DFT results

Within r2SCAN, Sr on Hf's site next to interstitial Cu in monoclinic HfO2 (P21/c) (charge +1, atom: Sr with 7 O at 2.27 to 2.49 Å, part of the defect) is found to have a ground-state q_Bader(Sr) of 1.59 e.
an Sr atom dissolved interstitially in amorphous La₂O₃ (total cell charge +2, mean over cells of the lowest-energy site) was studied in r2SCAN (remark: a learned potential made the glass), where its Bader charge of Sr equals 1.58 e and its M_tot equals 0.0 Bohr magnetons.
Within r2SCAN, sp²-bonded a-BN with one extra Sr atom (+2 charge state, average over supercells) (remark: the glass is a bond-switching model) is found to have an atoms-in-molecules charge of Sr in the pre-migration state of 1.65 e, a total magnetization at the starting point of the migration path of 0.0 Bohr magnetons, a nearest-neighbor distance of Sr in the initial state of migration of 2.54 angstrom and a distortion energy of the amorphous matrix in the initial state of migration of -0.73 eV.
an extra Sr atom in phosphosilicate glass with one P to eight Si (total cell charge +2, mean over cells of the lowest-energy site) was studied in r2SCAN (remark: the glass is a bond-switching model), where its Bader charge of Sr equals 1.73 e and its M_tot equals 0.0 Bohr magnetons.